DFT results

When a-Zn–Mg–Ga–O (39.1 at.% Zn, 5.4 at.% Mg, 4.4 at.% Ga and 51.1 at.% O) is calculated with r2SCAN+rVV10 (remark: a learned potential made the glass), the Cahill–Pohl κ_min at 300 K is 0.97 W/m-K, the Cahill minimum lattice thermal conductivity κ_min at high temperature is 1.1 W/m-K, the compressional wave velocity is 5.30 km s⁻¹ and the S-wave velocity is 2.59 km s⁻¹.